We ran r²SCAN on Ru4Zn2SnGe (#123) (with the lattice vectors of Ru4Zn2GaGe) and found that its phonon resistivity ρ_ph perpendicular to c at room temperature is 12.30 μΩ·cm, its ρ_ph(300 K) along c is 13.63 μΩ·cm, its EPC constant λ is 0.386 and its mean free path of electrons at room temperature is 5.766 nm.
When Pb3SnS4 (R-3m) (at 8 GPa) is calculated with HSE06, the V/N is 23.3 A^3/atom.